We ran HSE06 on CsKCo2Br8 in P-1 and found that its calculated least direct gap is 2.18 eV.